First-principles data

DFT (r2SCAN) gives the Sc5HfZn6 (010) surface (space group Cmmm) (7.0 Å thin film) a surface energy per unit area of 1.45 J m⁻².
hybrid DFT (HSE06) gives a neutral Ag vacancy in BaAgBi (space group P-6m2) (24-atom cell, from the pure elements) (remark: doubtful: it includes the strain energy of another functional's geometry) a defect formation enthalpy ΔHf of 0.65 eV.
hybrid DFT (HSE06) predicts that hafnium incorporated on the zirconium sublattice (Hf_Zr) (site 1 of 2) in ordered Zr0.8Ti0.2C (space group C2/m) (substitution level 1/12) has an average DOS within approximately ±0.4 eV of the Fermi level of 0.110 states/eV per atom.
DFT (PBEsol) gives germanium incorporated on the bismuth sublattice (Ge_Bi) in tristrontium dibismuthide (Sr3Bi2) (space group P-3m1) (substitution level 1/12) (remark: doubtful: the k-mesh, or the interpolation on it, may be too coarse) a total spin moment ms of the cell of 0.222 μB and a highest spin magnetic moment among all atomic sites of 0.085 μB.
hybrid DFT (HSE06) gives the Rh2WO6 (001) surface (space group P42/mnm) (9.0 Å thin film) (remark: doubtful: this k-mesh is coarse for a metal) an electron affinity χ of 3.66 eV.
mBEEF predicts that a slab cut parallel to the (010) plane of TiMo3 (thickness ≈ 9 Å, indexed as {110} in the underlying cubic cell) has a workfunction of 4.51 eV.
DFT-LDA gives TiCu9In2 (space group C2/m) an average DOS within approximately ±0.4 eV of the Fermi level of 0.529 states/eV per atom.
DFT (PBEsol) predicts that the (100) face of chromium diarsenide (CrAs2) (space group C2/m) (3.8 Å thin film) has an average DOS within approximately ±0.2 eV of the Fermi level of 0.511 states/eV per atom, a spin polarisation in the vicinity of the Fermi level of 37.10 % and a highest spin magnetic moment among all atomic sites of 1.889 μB.
DFT (r2SCAN) gives Fe3Co2Pt4 (space group C2/m) (remark: doubtful: it includes the strain energy of another functional's geometry) a ΔEf of -0.25 eV/atom.
DFT (PBEsol) predicts that the CaY5Se6 (010) surface (space group C2/m) (18.1 Å thin film) has a workfunction of 2.90 eV.
TM gives the (110) surface of SrCaPtAu (space group F-43m) (7.6 Å film) (remark: doubtful) an average DOS within approximately ±0.2 eV of the Fermi level of 0.380 states/eV per atom.
PET-OMAD-S+D3(BJ) (machine-learned potential) predicts that a two-dimensional (2D) nanosheet of Al2Si2P3Br3 (space group P31m) (2L) has a cleaving energy of 0.42 J m⁻².
MS1 predicts that a slab cut parallel to the (0001) plane of Ir4Co (thickness ≈ 11 Å, indexed as {111} in the underlying cubic cell) has a workfunction of 5.62 eV.
DFT (r2SCAN) predicts that the Ga5AlP4As2 (010) surface (space group Cm) (5.8 Å thin film) has an electron affinity χ of 4.98 eV.
r²SCAN-L predicts that Ti2Mo2AlC3 (space group P3m1) has an average DOS within approximately ±0.4 eV of the Fermi level of 0.421 states/eV per atom.
mBEEF gives manganese incorporated on the ruthenium sublattice (Mn_Ru) in Ba3Ru2NiO9 (space group P-3m1) (substitution level 1/4) (remark: not the ground state) an average DOS within approximately ±0.4 eV of the Fermi level of 0.325 states/eV per atom, a spin polarisation in the vicinity of the Fermi level of 71.12 %, a total spin moment ms of the cell of 15 μB and a highest spin magnetic moment among all atomic sites of 2.830 μB.
HSE06+D3 gives Cu2SnBr6 (space group R-3) an atomic volume of 28.5 Å^3/atom.
DFT (r2SCAN) predicts that a neutral Al-on-Sb antisite in GaAl2As2Sb (space group Imm2) (30-atom cell, from the pure elements) has a defect formation enthalpy ΔHf of 2.56 eV.
WC gives the PtCu (001) surface (space group I41/amd) (3.8 Å thin film) (remark: doubtful: it includes the strain energy of another functional's geometry) a surface energy per unit area of 2.12 J m⁻².
LAK predicts that Pd6NiSn (space group P4/mmm) (remark: doubtful: the average over energy may be far from the value at the Fermi level itself, and can even change the other way) has an average DOS within approximately ±0.4 eV of the Fermi level of 1.274 states/eV per atom.
AM05 gives a neutral tellurium-site vacancy (V_Te) (site 1 of 2) in Pb8S3SeTe4 (space group R-3m) (32-site supercell) a theoretical energy of the lowest unoccupied state relative to the highest occupied state of 0.117 eV.
HISS predicts that indium incorporated on the tin sublattice (In_Sn) in Pd5Sn2 (space group C2/c) (substitution level 1/8) has an average DOS within approximately ±0.4 eV of the Fermi level of 0.258 states/eV per atom.
AM05 gives Cs2WOBr3Cl2 (space group Fmm2) (remark: doubtful: it includes the strain energy of another functional's geometry) a mixing enthalpy with respect to I4mm Cs2WOBr5 and I4mm Cs2WOCl5 of 3.152 meV/atom.
DFT (r2SCAN) gives Hg4BeSTe4 (space group Cm) an atomic volume of 30.9 Å^3/atom.
hybrid DFT (HSE06) predicts that Sc4CoZnGa2 (space group R-3m) has an average DOS within approximately ±0.4 eV of the Fermi level of 0.357 states/eV per atom, a spin polarisation in the vicinity of the Fermi level of 0.02 % and a highest spin magnetic moment among all atomic sites of 1.879 μB.
SG4 predicts that a neutral In-on-Sn antisite (4-fold site) in La2Rh4InSn3 (space group P-4m2) (30-atom cell, from the pure elements) (remark: doubtful: it includes the strain energy of another functional's geometry) has a defect formation enthalpy ΔHf of 0.63 eV.
hybrid DFT (HSE06) predicts that a slab cut parallel to the (100) plane of Zr2PdH2 (roughly 8 Å in thickness, outermost H sites occupied by O) has an average DOS within approximately ±0.2 eV of the Fermi level of 0.344 states/eV per atom.
r²SCAN+rVV10 gives the (110) face of zirconium germanate (ZrGeO4) (space group I41/amd) (7.1 Å thin film) a surface energy per unit area of 1.49 J m⁻².
r²SCAN+rVV10 predicts that Hf3Co2Cu (space group P4/mmm) has an average DOS within approximately ±0.4 eV of the Fermi level of 0.859 states/eV per atom.
hybrid DFT (HSE06) predicts that mercury incorporated on the aluminum sublattice (Hg_Al) in AgZn2AlS4 (space group I-42m) (substitution level 1/4) has a theoretical max. energy gap near EF of 2.179 eV, a theoretical energy of the lowest unoccupied state relative to the highest occupied state of 0.000 eV and a highest spin magnetic moment among all atomic sites of 0.128 μB.
hybrid DFT (HSE06) predicts that the (110) surface of MgScIrNi (space group F-43m) (6.6 Å film) has a theoretical energy band gap of 0.00 eV.
hybrid DFT (HSE06) predicts that a neutral indium-site vacancy (V_In) in InGa3Al4As8 (space group Pm) (64 atoms per supercell, pure elements as reference) (remark: doubtful: it includes the strain energy of another functional's geometry) has a defect formation enthalpy ΔHf of 3.88 eV.